Computed values

formula, case, theory, remark, ⁷¹Ga C_Q [MHz]
amorphous Ga2O3 (a-Ga2O3), "Ga atom (bonded to 5 O at 1.83 to 2.19 Å), defect-free, quenched sample 3", HSE06 on r2SCAN geometries, such values missed their lab check; a learned potential made the glass, 17.9